Computed values

O<sub>3c</sub> vacancy with one Sr neighbor in HfO<sub>2</sub> under Δμ(O) = −1 eV by VASP (PBEsol, Makov-Payne) -> thermodynamic trap depth for the first electron 0.977 eV, relaxation energy for the first trapped electron 0.970 eV, binding energy E<sub>b</sub> 1.79 eV
Y<sub>2</sub>O<sub>3</sub> with a vacant four-coordinated site next to tin and scandium under Δμ(O) = −3 eV conditions by HSE06 hybrid DFT -> thermodynamic trap depth for the first electron 3.08 eV, optical detrapping energy of the first captured electron 4.63 eV
F (CN = 4) neighboring Ge and Sr (ZrO<sub>2</sub> host, Δμ(O) = −1.2 eV) by HSE06 hybrid DFT -> thermodynamic trap depth for the first electron 1.25 eV, optical detrapping energy of the first captured electron 2.71 eV